Formula, System, Theory, Remark, Largest kinetic energy acquired by a recoiling Si atom of the target [eV], Largest kinetic energy acquired by a recoiling N atom of the target [eV], Largest kinetic energy acquired by a recoiling H atom of the target [eV], Largest kinetic energy acquired by a recoiling F atom of the target [eV]
"β-Si3N4(0001) with 6.0 NH2 and 6.0 NH per nm², after 6.0 exchanges per nm² of NH2 for F", "one impact of a neutral 25 eV Ar atom, incident along the normal, on a line that passes 0.14 Å from H 0.7 Å above the top and 0.53 Å from N 0.2 Å below the top, slab at 0 K", r²SCAN molecular dynamics, "the total energy wasn't well conserved; one trajectory, not a mean", 1.78, 4.63, 1.96, 0.59